hexagonal Bi3Ca5 (P63/mcm, No. 193), As substitutional on Bi (As_Bi), 1/12 substitution
functional: DFT-LDA
remark: doubtful: it includes the strain energy of another functional's geometry
ΔE_sub: -0.32 eV

tetragonal zircon bismuth orthovanadate (I41/amd, No. 141), Cd substitutional on Bi (Cd_Bi), 1/6 substitution
functional: AM05
remark: doubtful: it includes the strain energy of another functional's geometry
ΔE_sub: 2.47 eV

trigonal GeBi4Te7 (P-3m1, No. 164), Rh substitutional on Bi (Rh_Bi) (site 2 of 2), 1/16 substitution
functional: vdW-DF3-opt1
remark: doubtful: it includes the strain energy of another functional's geometry
ΔE_sub: 0.60 eV

Ti2AlC MAX phase (P63/mmc), Cr substituting for Ti, 1 in 16
functional: HSE06 hybrid DFT
ΔE_sub: 2.58 eV